Within DFT (r2SCAN), TaSn2 (P6222) is found to have an energy of formation of 0.1 eV/atom. Within DFT (PBEsol), ScTiPd3Au4 (Cm) is found to have an energy of formation of -0.6 eV/atom. Mg2Cd4Se2S3Te (Cm) was studied in hybrid DFT (HSE06), where its energy of formation equals -0.9 eV/atom. Within PET-OMAD-S (machine-learned potential), CsRbLi2Br4 (Imm2) is found to have an energy of formation of -1.8 eV/atom. ZnSnO3 (zinc metastannate) (R32) was studied in hybrid DFT (HSE06), where its energy of formation equals -1.6 eV/atom. IrFe4Ru4 (I4/mmm) was studied in optPBE-vdW (remark: doubtful: it includes the strain energy of another functional's geometry), where its energy of formation equals 0.1 eV/atom. Within hybrid DFT (HSE06), LuTaO4 (lutetium tantalate) (C2/m) is found to have an energy of formation of -3.3 eV/atom. VRh3 (P63/mmc) was studied in DFT (PBEsol), where its energy of formation equals -0.4 eV/atom. Within DFT-LDA, Ba2OHI (C2/m) (remark: doubtful: it includes the strain energy of another functional's geometry) is found to have an energy of formation of -2.1 eV/atom. InGaAl2S6 (R3) was studied in SCAN (remark: doubtful: it includes the strain energy of another functional's geometry), where its energy of formation equals -1.0 eV/atom. SrNb2O6 (strontium metaniobate) (C2/m) was studied in MACE-MPA-0 (machine-learned potential), where its energy of formation equals -3.0 eV/atom. A 2D sheet of MoVS4 (Cm) (thickness 1 layer) was studied in r²SCAN+D3(BJ), where its energy of formation equals -1.0 eV/atom.